crystal; system; theory; remark; result
hydroxylated α-Al2O3(0001), with 5.1 terminal OH and 5.1 bridging OH per nm²; "surface O atom (bonded to 2 H and Al; donating an H bond to O; 0.2 Å below the adsorbate-free surface's top heavy atom) beside intact adsorbed HfCl4, coverage 0.73 per nm²"; r2SCAN ΔSCF on r2SCAN+rVV10 geometries; "its lab check passed, but had no case like this; a bond of the surface opens"; "core-level O 1s binding energy (from the vacuum level of the adsorbate-free surface, calibrated to one measured line) 539.69 eV; core-level O 1s binding-energy shift (relative to the substrate's own line) 3.17 eV; initial-state part of the O 1s shift (relative to the substrate's own line) 2.04 eV; final-state (screening) part of the O 1s shift (relative to the substrate's own line) 1.13 eV"
bare monoclinic HfO2(-111); "surface O atom (bonded to 2 Hf, and to Zr of the adsorbate; 0.1 Å above the adsorbate-free surface's top heavy atom) beside intact adsorbed Zr(NMe2)4, coverage 0.76 per nm²"; PBEsol ΔSCF on r2SCAN+rVV10 geometries; its lab check passed, but had no case like this; "core-level O 1s binding energy (from the vacuum level of the adsorbate-free surface, calibrated to one measured line) 534.96 eV; core-level O 1s binding-energy shift (relative to the substrate's own line) -0.70 eV"
α-cristobalite SiO2(101) with 4.9 Q³ silanols/nm²; "surface O atom (bonded to Si, and to Sb of the adsorbate; 0.4 Å below the adsorbate-free surface's top heavy atom) beside the adsorbed product of the step O-Sb(OEt)2* + Te(SiMe3)2 → O-Sb(OEt)(Te(SiMe3))* + SiMe3(OEt) (earlier: Sb(OEt)3 binds at O-H and loses OEt as EtOH), surface coverage 0.61 nm⁻²"; PBEsol ΔSCF on r2SCAN+rVV10 geometries; "its lab check passed, but had no case like this; the product may have lower forms; less sure, as electrons probably drifted into a level that the hole pulls down"; "core-level O 1s binding energy (from the vacuum level of the adsorbate-free surface, calibrated to one measured line) 536.80 eV; core-level O 1s binding-energy shift (relative to the substrate's own line) -1.14 eV"